Calculated properties

compound	case	method	remark	E_seg at the most stable site, relative to a bulk CuAl2 interstitial site (negative = bound) [eV]
interstitial H at the metastable form of the coincidence interface of Al-terminated θ-CuAl2(001) with N-terminated WC-type TaN(0001)	one solute per 1.08 nm² of interface, lattice-matched at 3:15 surface cells with a 15° twist, mismatch strain of 0.1% and -3.7% taken up by TaN	DFT (r2SCAN)	not checked against measurements; an idealized interface, with no sites tried inside the TaN; the clean interface may be only metastable; a lower structure may exist	-0.50